Simulation summary

With hybrid DFT (HSE06), we obtain for Li on Ga's site next to N on O's site in beta-Ga2O3 (C2/m) (charge 0, spin 1/2, on the O site with 3 Ga at a mean 1.91 Å and the Ga site with 6 O at a mean 2.00 Å, about C1 symmetry, nucleus: Li with 5 O at 1.94 to 2.22 Å, part of the defect, 2.98 Å from the atom with the most spin) an a$_{iso}$(⁷Li) of -0.13 MHz, an axial component b of the ⁷Li hyperfine tensor (A∥ = A$_{iso}$ + 2b) of 1.10 MHz, a ⁷Li quadrupole coupling constant (QCC) of -0.16 MHz and a Voronoi atomic spin population ρ of 0.004 electrons.
Calculations on lithium at the zinc position next to tungsten at the indium position in IGZO (InGaZnO$_4$) (P2/m, no. 10) (Ga and Zn ordered in rows, charge 0, spin 1, on the In site with 6 O at a mean 2.19 Å, about C1 symmetry, nucleus: Li with 4 O at 1.96 to 2.05 Å, part of the defect, 3.51 Å from the atom with the most spin) with r2SCAN on HSE06 geometries (remark: sensitive to the k-mesh) yield an a$_{iso}$(⁷Li) of 0.16 MHz, an axial component b of the ⁷Li hyperfine tensor (A∥ = A$_{iso}$ + 2b) of 0.66 MHz, a ⁷Li quadrupole coupling constant (QCC) of -0.08 MHz and a Voronoi atomic spin population ρ of 0.001 electrons.
With PBEsol on HSE06 geometries, we obtain for Ga on Al's site next to Li on Al's site in wurtzite AlN (P63mc) (charge 0, spin 1, about Cs symmetry, nucleus: Li with 4 N at 1.90 to 2.27 Å, part of the defect, 2.21 Å from the atom with the most spin) an a$_{iso}$(⁷Li) of -5.83 MHz, an axial component b of the ⁷Li hyperfine tensor (A∥ = A$_{iso}$ + 2b) of -0.84 MHz, a ⁷Li quadrupole coupling constant (QCC) of 0.34 MHz and a Voronoi atomic spin population ρ of 0.057 electrons.